Calculations on CsNa2Cl3 (space group P-3m1, no. 164) with GGA-PBEsol (remark: without LO-TO splitting) yield a top optical phonon of 211 cm⁻¹.